First-principles data

PBEsol predicts that Hf0.75Zr0.25O2:Ti (Pca2₁, Ti on 3.12% of cation sites) (fully relaxed at zero stress, one Hf23Zr8TiO64 special quasirandom structure, uniform switching path that exchanges the polar and spacer layers) (remark: not checked against measurements) has a ΔE(reversed − initial), same dopant site occupancy of -0.5 meV per formula unit and a ferroelectric polarization Ps along c, half of the total reversal 2P_s of 54.5 μC/cm².
r2SCAN gives Zn on Hf's site near the interface of amorphous HfO2 on amorphous InGaZn4O7 (1.0 Å into the amorphous HfO2 from interface 1, at a site bonded to 5 O) (remark: one site in one model; a metastable level in HSE06; the glass itself may hold the carrier; involves a charge at which the stack's own anions bond to each other; the same calculation in HSE06 missed its lab check) a defect level (+2/+1) above EV of a-InGaZn4O7 of 0.33 eV, a defect level (+1/0) above EV of a-InGaZn4O7 of 0.43 eV and a defect level (0/-1) above EV of a-InGaZn4O7 of 0.73 eV.
LDA predicts that polar orthorhombic (Pca21) ZrO2 with uncompensated vacancies on 1.56% of the O sites ((111) film at 0% biaxial strain, Zr32O63 cell, uniform polarization reversal with the polar and spacer layers swapping roles) (remark: not checked against measurements) has a switching barrier Eb of 39.6 meV per formula unit, a ΔE(reversed − initial), same dopant site occupancy of 6.1 meV per formula unit and a ferroelectric polarization Ps along c, half of the total reversal 2P_s of 57.4 μC/cm².
LAK on r²SCAN+rVV10 geometries predicts that 2H-WSe2:Te (P63/mmc, [Te] = 6.7×10²⁰ cm⁻³, 2.08% of Se sites) (bulk layered host at its undoped r2SCAN+rVV10 lattice constants, regularly spaced neutral dopants, without spin-orbit effects) (remark: not checked against measurements) has a free-carrier-to-dopant ratio n_free/N_dop (carriers in host bands) of 0.00.